DFT results

When ceria (CeO2) [No. 225] is calculated with LDA, the TO phonon at Γ is 293 cm⁻¹. In the lab, it shows a zone-centre TO phonon of 274 cm⁻¹ (fluorite).